Calculated properties

## TlAsS2 (space group P-1, #2)
DFT-r2SCAN results
formation energy per atom: -0.30 eV atom⁻¹

## Sr4CdSi (space group P21/m)
DFT-r2SCAN results
mean atomic volume: 36.5 Å³ per atom

## Ti2GeO6 (space group I41/amd, #141)
DFT-HSE06 results
theoretical minimum direct band gap: 4.07 eV

## BaAu2O4 (space group I41/a, #88)
TASK results
theoretical TASK band gap indirectness (E_dir − Eg): 0.05 eV

## LiBC (space group P63/mmc, #194)
DFT-r2SCAN results
shear modulus of elasticity: 140 GPa
elastic modulus: 324 GPa

## Tl2Ti2O7 (space group Fd-3m, #227)
DFT-r2SCAN results
magnetization M: 0.00 μB per atom

## HfOS (space group P213, #198), (221) surface
DFT-r2SCAN results
γ_surf: 1.01 J/m2

## ScGa(BO3)2 (space group R-3)
DFT-r2SCAN results
mass density: 4.16 g/cm^3
ΔE vs. competing phases: 0 meV atom⁻¹
E_coh: 6.44 eV atom⁻¹

## Bi2ZnO4 (space group P4/ncc, #130)
r2SCANh results
theoretical minimum direct band gap: 3.33 eV
theoretical SOC-corrected band gap: 3.20 eV
mass density: 8.34 g/cm^3
ΔE vs. competing phases: 73 meV atom⁻¹

## perovskite CdSnO3
DFT-r2SCAN results
mass density: 7.65 g/cm^3
ΔE vs. competing phases: 9 meV atom⁻¹
E_coh: 4.21 eV atom⁻¹
measured: density = 7.615 g/cm³ (perovskite type, X-ray cell volume)

## RbNaNb2Se4 (space group R3m, #160)
r2SCAN+rVV10 results
compression modulus: 68 GPa

## Sr3La2Te10 (space group I4/mmm, #139)
DFT-r2SCAN results
lowest plasma energy ħω_p over all polarisations: 0.53 eV
ratio of the second-largest to the largest principal plasma energy: 1
flat-surface solar absorptance: 45 %
quasi-static Q_LSPR (−ε1/ε2) at 1064 nm: 3.49
reflectance R at λ = 1064 nm: 69 %
polarization-dependent reflectance difference (1064 nm): 73 points

## NaSbN2 (space group R3m, #160)
r2SCAN with the gap of HSE06, with independent particles results
film extinction coefficient at 193 nm: 1.40
n_film(193 nm): 3.16

## ZnBe3Se4 (space group P-43m, #215)
DD-RSH-CAM with spin-orbit coupling results
theoretical band gap Eg: 3.83 eV

## ZnGa2SiN4 (space group I-42m)
DFT-HSE06 results
smallest HSE06 direct gap between the first and second conduction bands near the band edge (up to 5 eV): 0.70 eV

## SrIn2SbAs (space group P-3m1, #164)
HSE06+D3 results
formation energy per atom: -0.63 eV atom⁻¹

## NiAlBO4 (space group Pnma, #62)
r2SCAN+U results
shear modulus of elasticity: 123 GPa
elastic modulus: 308 GPa

## Th2CH2 (space group P-3m1, #164), (0001) surface
r2SCAN+D4 results
WF: 3.11 eV

## phenacite (Be2SiO4)
DD-r2SCANH results
offset of the lowest direct gap above the band gap computed with DD-r²SCANH: 0.06 eV

## Ge5Si11 (space group P1)
DFT-r2SCAN results
mass density: 3.34 g/cm^3
ΔE vs. competing phases: 7 meV atom⁻¹
E_coh: 4.41 eV atom⁻¹

## NiP (space group P63/mmc, #194)
DFT-r2SCAN results
rms electron velocity at the Fermi level: 7.79 10⁵ m/s
plasma frequency along the a axis: 6.32 eV
ωp,b: 6.32 eV
ωp,c: 7.18 eV

## Sc3GeB (space group Pm-3m, #221), (310) surface
DFT-r2SCAN results
γ_surf: 1.56 J/m2

## CuMoO2 (space group R-3m, #166), temperature: 300
Boltzmann equation in r2SCAN+U results
mean relative phonon linewidth at room temperature (r2SCAN+U): 0.7 %
relative contribution of phonon coherences to the lattice thermal conductivity at room temperature (BTE, r2SCAN+U): 0.34 %

## Pt2VO6 (space group C2/m, #12), temperature: 300, grain: 50
Boltzmann equation in PET-OMat, on a structure that the potential relaxed and DFT didn't results
Tr(κL)/3 at room temperature (BTE, ML interatomic potential): 16.50 W/mK
κL along the highest-κL direction (BTE, MLIP, 300 K): 21.80 W/mK
smallest principal value of the MLIP-based BTE lattice thermal conductivity tensor at room temperature: 11.77 W/mK
lattice thermal conductivity anisotropy ratio κ_max/κ_min at room temperature (BTE, machine-learned potential): 1.85
isotopically pure mean κL at room temperature (MLIP, BTE): 16.56 W/mK
average phonon linewidth-to-frequency ratio at room temperature from the Boltzmann transport equation with a machine-learned interatomic potential: 0.71 %

## MnCo7 (space group Fm-3m, #225)
DFT-r2SCAN results
mean atomic volume: 11.2 Å³ per atom

## CH2O2F2·HF (space group P-1, #2)
r2SCAN+rVV10 results
shear modulus of elasticity: 3 GPa
elastic modulus: 8 GPa

## SrLaAgTe3 (space group Pnma, #62)
r2SCAN+rVV10 results
formation energy per atom: -1.49 eV atom⁻¹

## GdTiTaO6 (space group Pna21), temperature: 300
Boltzmann equation in r2SCAN+U results
remark: without scattering by spins
r2SCAN+U direction-averaged lattice thermal conductivity κL at room temperature: 5.65 W/mK
r2SCAN+U BTE phonon thermal conductivity κph in the direction of poorest heat conduction at room temperature: 4.38 W/mK
ratio of maximum to minimum directional lattice thermal conductivity at room temperature from the Boltzmann transport equation with r2SCAN+U: 1.66

## MgZn2P2 (space group P-3m1, #164)
DFT-r2SCAN results
magnetization M: 0.00 μB per atom

## CoNi2Ga2Ge (space group P212121, #19)
DFT-r2SCAN results
mass density: 8.79 g/cm^3
ΔE vs. competing phases: 40 meV atom⁻¹
E_coh: 4.20 eV atom⁻¹
DOS at EF: 0.29 per eV per atom

## SeS (space group P3221, #154)
r2SCAN+D4 results
shear modulus of elasticity: 9 GPa
elastic modulus: 22 GPa

## PbSn2Te3 (space group Cmc21, #36)
DFT-HSE06 results
theoretical band gap Eg: 0.72 eV